DFT results

Q: What does PBEsol+DMFT give for BaRuSbO$_6$ [P312]?
A: The largest local d moment surviving at long times in the paramagnet is 2.416 μ_B and the max. d-shell μ$_{inst}$ is 2.724 μ_B.

Task: estimate the HSE06 result for Sb replacing B in cubic BAs [F-43m] (1 in 27) (remark: doubtful: it includes the strain energy of another functional's geometry).
Answer: ΔE$_{sub}$ 6.08 eV

Q: What does MS-B86bl give for Ba$_2$La$_2$Si$_3$Ge [Cm] (remark: doubtful: it includes the strain energy of another functional's geometry)?
A: The formation enthalpy is -0.62 eV per atom.

Task: estimate the r2SCAN result for neutral interstitial H in K$_2$Mn$_3$S$_4$ [P2/c] (36-atom cell) (remark: not the ground state).
Answer: largest host-atom relaxation distance 0.454 Å

Q: What does PBEsol give for Mn$_3$Co$_2$ [C2/c]?
A: The lowest q = 0 optical phonon frequency ν$_{opt}$ (minus sign if imaginary) is 142.5 cm^-1.

Q: What does PET-OMat-S (machine-learned potential) give for PdAu$_2$Zn$_2$ [R-3m] (remark: without LO-TO splitting)?
A: The highest Γ-point phonon frequency is 173 cm^-1.

Q: What does PBEsol+DMFT give for a neutral Tl vacancy in LiTl2FeF6 [Fm-3m] (40-atom cell)?
A: The largest local d moment surviving at long times in the paramagnet is 4.814 μ_B and the max. d-shell μ$_{inst}$ is 4.831 μ_B.

Q: What does r2SCAN give for MnIrPtGa [I-4m2]?
A: The DOS near E$_F$ (about ±0.4 eV) is 0.237 states/eV per atom and the maximum atom-resolved spin moment is 3.939 μ_B.

Task: estimate the PBEsol result for SrScAs [P4/nmm].
Answer: DOS near E$_F$ (about ±0.2 eV) 0.860 states/eV per atom

Task: estimate the PBEsol result for W replacing Au in L10 AuCu (1 in 16).
Answer: DOS near E$_F$ (about ±0.4 eV) 0.380 states/eV per atom

Task: estimate the r2SCAN result for Sb replacing Sn in SnZrCl$_6$ [R-3] (1 in 4).
Answer: unit-cell edge length a 6.519 Å, cell length c 18.13 Å, mean dopant-site bond length (CN = 6) 2.761 Å and per-atom volume change ΔV/V$_0$ -0.865 %

Task: estimate the r2SCAN result for the neutral Sc vacancy in orthorhombic perovskite ScCrO$_3$ (40-atom cell) (remark: not the ground state).
Answer: calculated largest eigenvalue gap in the neighborhood of the Fermi level 1.700 eV and calculated ε(lowest unoccupied) − ε(highest occupied) 0.000 eV